{"compound": "skippenite (Bi2Se2Te)", "space_group": "R-3m", "system": "sheet, 3 layers", "method": "PBE+D3(BJ)", "mean distance to the nearest neighbour [Å]": 2.946, "height between the outermost atoms [Å]": 26.66, "mean spacing of the layers [Å]": 9.689}
{"compound": "FeCo2NiB2", "space_group": "Fmm2", "system": "(110) surface, 7.2 Å film", "method": "PBEsol", "mean distance to the nearest neighbour [Å]": 2.022, "distance between the film's outermost nuclei [Å]": 6.188, "shortest distance between two atoms [Å]": 1.935}
{"compound": "CrMoSi2", "space_group": "P2_1, no. 4", "system": "(001) surface plane, d_slab = 14.1 Å", "method": "PBEsol", "mean distance to the nearest neighbour [Å]": 2.392, "distance between the film's outermost nuclei [Å]": 12.40, "shortest distance between two atoms [Å]": 2.336}
{"compound": "MnP-type NiSi", "space_group": "Pnma", "system": "(100) surface, 5.2 Å film", "method": "PBE", "mean distance to the nearest neighbour [Å]": 2.287, "distance between the film's outermost nuclei [Å]": 4.255, "shortest distance between two atoms [Å]": 2.271}
{"compound": "rock-salt HfC", "system": "(110) surface plane, d_slab = 8.2 Å", "method": "PBE", "mean distance to the nearest neighbour [Å]": 2.249, "distance between the film's outermost nuclei [Å]": 6.477, "shortest distance between two atoms [Å]": 2.188}
{"compound": "ordered SnS0.5Se0.5", "space_group": "Pmc2_1, no. 26", "system": "nanosheet, 2L", "method": "rev-vdW-DF2", "mean distance to the nearest neighbour [Å]": 2.678, "height between the outermost atoms [Å]": 8.630, "mean spacing of the layers [Å]": 5.720}
{"compound": "fcc Co", "system": "(110) surface plane, d_slab = 3.7 Å", "method": "PBE", "mean distance to the nearest neighbour [Å]": 2.323, "distance between the film's outermost nuclei [Å]": 2.267, "shortest distance between two atoms [Å]": 2.267}
{"compound": "bcc Fe", "space_group": "Im-3m, no. 229", "system": "(111) surface plane, d_slab = 12.1 Å", "method": "PBEsol", "mean distance to the nearest neighbour [Å]": 2.375, "distance between the film's outermost nuclei [Å]": 11.10, "shortest distance between two atoms [Å]": 2.329}
{"compound": "AlN", "system": "(0001) surface slab, roughly 15 Å in thickness, outermost Al sites occupied by Ga", "method": "PBE", "mean distance to the nearest neighbour [Å]": 1.914, "height between the outermost atoms [Å]": 12.83, "distance from a replaced site to the nearest atom of the rest of the film [Å]": 1.914}
{"compound": "NiCuSe2S2", "space_group": "P2/m", "system": "(110) surface, 8.7 Å film", "method": "PBEsol", "mean distance to the nearest neighbour [Å]": 2.266, "distance between the film's outermost nuclei [Å]": 7.165, "shortest distance between two atoms [Å]": 2.118}
{"compound": "orthorhombic W2C", "system": "(001) surface plane, d_slab = 10.4 Å", "method": "PBEsol", "mean distance to the nearest neighbour [Å]": 2.080, "distance between the film's outermost nuclei [Å]": 8.941, "shortest distance between two atoms [Å]": 2.057}
{"compound": "GaAlS3", "space_group": "C2/m", "system": "(001) surface, 6.9 Å film", "method": "PBE", "mean distance to the nearest neighbour [Å]": 2.271, "distance between the film's outermost nuclei [Å]": 5.573, "shortest distance between two atoms [Å]": 2.248}
{"compound": "Cr2WP3", "space_group": "P-6m2, no. 187", "system": "(11-20) surface plane, d_slab = 7.8 Å", "method": "PBEsol", "remark": "doubtful", "mean distance to the nearest neighbour [Å]": 2.288, "distance between the film's outermost nuclei [Å]": 6.582, "shortest distance between two atoms [Å]": 2.218}
{"compound": "In", "system": "(001) surface slab, roughly 11 Å in thickness, outermost In sites occupied by Cu", "method": "PBEsol", "mean distance to the nearest neighbour [Å]": 2.707, "distance from a replaced site to the nearest atom of the rest of the film [Å]": 2.574}
{"compound": "InZnNiLu", "space_group": "F-43m, no. 216", "system": "(110) surface plane, d_slab = 9.1 Å", "method": "PBEsol", "mean distance to the nearest neighbour [Å]": 2.669, "distance between the film's outermost nuclei [Å]": 8.057, "shortest distance between two atoms [Å]": 2.594}
{"compound": "TiSiN2O", "space_group": "Cc, no. 9", "system": "(010) surface plane, d_slab = 8.7 Å", "method": "PBEsol", "mean distance to the nearest neighbour [Å]": 1.701, "distance between the film's outermost nuclei [Å]": 8.364, "shortest distance between two atoms [Å]": 1.623}
{"compound": "NiPdSi2", "space_group": "P2_1/m, no. 11", "system": "(010) surface plane, d_slab = 6.8 Å", "method": "PBEsol", "mean distance to the nearest neighbour [Å]": 2.276, "distance between the film's outermost nuclei [Å]": 5.002, "shortest distance between two atoms [Å]": 2.206}
{"compound": "cattierite (CoS2)", "system": "(001) surface plane, d_slab = 8.1 Å", "method": "PBEsol", "mean distance to the nearest neighbour [Å]": 2.176, "distance between the film's outermost nuclei [Å]": 6.663, "shortest distance between two atoms [Å]": 2.148}
{"compound": "NiCo2VSi2", "space_group": "Pmn2_1, no. 31", "system": "(100) surface plane, d_slab = 3.6 Å", "method": "PBE", "mean distance to the nearest neighbour [Å]": 2.214, "distance between the film's outermost nuclei [Å]": 2.700, "shortest distance between two atoms [Å]": 2.104}
{"compound": "GaInO3", "space_group": "R-3, no. 148", "system": "(0001) surface plane, d_slab = 14.1 Å", "method": "PBEsol", "mean distance to the nearest neighbour [Å]": 1.986, "distance between the film's outermost nuclei [Å]": 12.02, "shortest distance between two atoms [Å]": 1.920}
{"compound": "ordered Hf0.5Zr0.5O2", "system": "(010) surface slab, around 10 Å in thickness, indices relative to the ordered structure's axes, outermost O exchanged for Se", "method": "PBEsol", "mean distance to the nearest neighbour [Å]": 2.199, "height between the outermost atoms [Å]": 10.24, "distance from a replaced site to the nearest atom of the rest of the film [Å]": 2.821}
{"compound": "brannerite-type V2CdO6", "system": "(010) surface plane, d_slab = 7.1 Å", "method": "PBEsol", "mean distance to the nearest neighbour [Å]": 1.759, "distance between the film's outermost nuclei [Å]": 5.773, "shortest distance between two atoms [Å]": 1.635}
{"compound": "CuLiBr2", "space_group": "Pmn2_1, no. 31", "system": "(100) surface plane, d_slab = 8.0 Å", "method": "PBEsol", "mean distance to the nearest neighbour [Å]": 2.389, "distance between the film's outermost nuclei [Å]": 6.481, "shortest distance between two atoms [Å]": 2.320}
{"compound": "PtSeTe", "space_group": "P3m1, no. 156", "system": "(11-20) surface plane, d_slab = 7.8 Å", "method": "PBEsol", "mean distance to the nearest neighbour [Å]": 2.509, "distance between the film's outermost nuclei [Å]": 5.998, "shortest distance between two atoms [Å]": 2.420}